{"formula": "Ga2HgCd3Cu2Se8", "sg": "C2, No. 5", "xc": "r2SCAN meta-GGA", "volume per atom [A^3/atom]": 25.3}